Simulation summary

| crystal | space group | system | theory | result |
|---|---|---|---|---|
| Al1 As2 Ga3 P2 | Cmm2, no. 35 | - | mBJ | calculated Eg^dir 2.021 eV |
| F6 Hg1 Rb1 Sc1 | P312, no. 149 | [11-20] axis strained uniaxially by -2.4% | vdW-DF-C09 | energy difference ΔE with respect to the unstrained lattice 0.736 meV/atom; axial stress under uniaxial loading (tensile positive) -0.523 GPa |
| Ce2 N2 Se1 | P-3m1, no. 164 | biaxially strained by -2% in the (0001) plane | DD-r2SCANH | calculated VBM–CBM gap 1.7 eV |
| Ag1 Cd1 K1 Se2 | P2/c, no. 13 | - | PET-MAD-S 1.6+D3(BJ) (machine-learned potential) | G_VRH 8.20 GPa; Young's modulus E in the Hill approximation 21.76 GPa; VRH Poisson's ratio 0.327; isotropic aggregate VP 2.546 km s⁻¹; shear sound speed (polycrystalline) 1.290 km s⁻¹; Debye temperature (elastic) 141.5 K |
| Nb4Au | Fmmm | - | HSE06 | volume per atom 18 Å³ per atom |
| Ti1 Zn5 | P2/m, no. 10 | - | LDA | density of states within about 0.4 eV of the Fermi energy 0.464 states/eV per atom |
| Cd3 Hg1 S3 Te1 | Pmm2, no. 25 | - | r²SCAN | lowest zone-centre optic mode frequency (negative when imaginary) 15.97 1/cm |
| Ba4SiGeO4Se4 | Pm | - | PBEsol | CBM effective mass 0.45 m_e |
| YZn3Al4 | P4/mmm | - | PBEsol | density of states within about 0.2 eV of the Fermi energy 0.207 states/eV per atom; G_VRH 44.19 GPa; Young's modulus E in the Hill approximation 112.9 GPa; elastic stiffness coefficient c11 121.6 GPa; elastic stiffness coefficient c12 58.92 GPa; elastic stiffness coefficient c13 66.48 GPa |
| Mo3 V1 | Fm-3m, no. 225 | - | r²SCAN | enthalpy of formation -0.1 eV atom⁻¹ |
| Mg2BeHgZn2Te6 | C2 | +6.75% shear strain between [100] and [010] | r²SCAN | mean nearest-neighbor separation 2.609 Å; minimum first-shell distance around Te 2.451 Å; longest Te bond length in the first coordination shell 2.856 Å |
| As1 Br1 Cl2 | P1, no. 1 | pressurized to 8 GPa | r2SCAN+D3(BJ) | lowest zone-centre optic mode frequency (negative when imaginary) 78.62 1/cm |